First-principles data

Compound  Case  Method  Remark  Thermochemical threshold Eth(0 K) [eV]
the gas-phase ion-pair formation e⁻ + BH(OMe)2 → BH(OMe)⁺ + OCH3⁻ + e⁻  -  CCSD(T)//ωB97X-D3(BJ)  not checked against measurements  10.64
gas-phase dissociative electron attachment e⁻ + In(tBu)3 → In(tBu)2 + tBu⁻  -  PBE0-D3(BJ)//ωB97X-D3(BJ)  not checked against measurements  2.13
gas-phase dissociative electron attachment e⁻ + MoCp → Mo⁻ + Cp  -  PBE0-D3(BJ)//ωB97X-D3(BJ)  not checked against measurements  1.86
gas-phase dissociative ionization e⁻ + GeH2(OMe2) → GeH2 + Me2O⁺ + 2 e⁻  -  CCSD(T)//ωB97X-D3(BJ)  not checked against measurements  10.62
the gas-phase ion-pair formation e⁻ + BCl2(OH) → BCl(OH)⁺ + Cl⁻ + e⁻  -  PBE0-D3(BJ)//ωB97X-D3(BJ)  not checked against measurements  8.70
gas-phase dissociative electron attachment e⁻ + Co(NH2)(chd) → Co(chd) + NH2⁻  chd: 1,3-cyclohexadiene  ωB97M-V//ωB97X-D3(BJ)  not checked against measurements; a ground state's spin is unsure  2.94
gas-phase ion-pair formation e⁻ + tBuCHO → tBu⁺ + HCO⁻ + e⁻  parent molecule: 2,2-dimethylpropanal  ωB97M-V//ωB97X-D3(BJ)  not checked against measurements  9.66
the gas-phase dissociative ionization e⁻ + CH2FI → CH2F + I⁺ + 2 e⁻  -  B2GP-PLYP-D3(BJ)//ωB97X-D3(BJ)  this method's mean absolute error is over its lab check's limit  12.44
reaction HfCl(OH)3(g) + e⁻ → Hf(OH)3⁺(g) + Cl(g) + 2e⁻  -  CCSD(T)//ωB97X-D3(BJ)  not checked against measurements  11.79
gas-phase dissociative ionization e⁻ + Nb(NtBu)H → NbH + NtBu⁺ (rearranged) + 2 e⁻  -  B2GP-PLYP-D3(BJ)//ωB97X-D3(BJ)  not checked against measurements  11.75
gas-phase dissociative electron attachment e⁻ + TaCl5(NHMe2) → TaCl5⁻ + HNMe2  -  B2GP-PLYP-D3(BJ)//ωB97X-D3(BJ)  not checked against measurements  -1.03
polar dissociation of an isolated WCl5(OH2) molecule to WCl5⁻ and H2O⁺ by electron impact  -  r²SCAN-D4//ωB97X-D3(BJ)  not checked against measurements  9.86
the gas-phase dissociative ionization e⁻ + Si(allyl)F3 → SiF3 + allyl⁺ + 2 e⁻  -  PBE0-D3(BJ)//ωB97X-D3(BJ)  not checked against measurements  11.61
reaction SbCl2Br(g) + e⁻ → SbClBr⁺(g) + Cl⁻(g) + e⁻  -  r²SCAN-D4//ωB97X-D3(BJ)  not checked against measurements  7.99
reaction ZrCl2(OH)(g) + e⁻ → ZrCl(OH)⁺(g) + Cl⁻(g) + e⁻  -  r²SCAN-D4//ωB97X-D3(BJ)  not checked against measurements  8.47
gas-phase dissociative electron attachment e⁻ + SiCl3(dmae) → SiCl2(dmae) + Cl⁻  dmae: 2-dimethylaminoethoxo  r²SCAN-D4//ωB97X-D3(BJ)  not checked against measurements  0.79
the gas-phase dissociative ionization e⁻ + Hacac → CH3C(O)CHC(CH2)OH + H⁺ + 2 e⁻  parent molecule: acetylacetone (enol)  r²SCAN-D4//ωB97X-D3(BJ)  -  17.28
Co(CO)(PF3)⁺ + NO⁻ channel in the electron-impact ion-pair dissociation of gas-phase Co(CO)(NO)(PF3)  -  ωB97M-V//ωB97X-D3(BJ)  not checked against measurements; spin-contaminated  8.15
gas-phase EI fragmentation pathway Se(NCO)2 + e⁻ → [Se(NCO)]⁺ + NCO + 2e⁻  -  CCSD(T)//ωB97X-D3(BJ)  not checked against measurements  11.59
gas-phase electron-impact dissociative ionization ZnHI + e⁻ → I⁺ + ZnH + 2e⁻  -  ωB97M-V//ωB97X-D3(BJ)  not checked against measurements  13.68
gas-phase ion-pair formation e⁻ + BHMeCl → BMeCl⁺ + H⁻ + e⁻  -  ωB97M-V//ωB97X-D3(BJ)  not checked against measurements  10.25
reaction GeF3I(g) + e⁻ → GeF3⁺(g) + I(g) + 2e⁻  -  PBE0-D3(BJ)//ωB97X-D3(BJ)  not checked against measurements  12.88
the gas-phase dissociative ionization e⁻ + HfOI → HfI + O⁺ + 2 e⁻  -  CCSD(T)//ωB97X-D3(BJ)  not checked against measurements  21.11
the gas-phase dissociative electron attachment e⁻ + Zr(NMe2)(OH)3 → Zr(NMe2)(OH)2 + OH⁻  -  B2GP-PLYP-D3(BJ)//ωB97X-D3(BJ)  not checked against measurements  3.62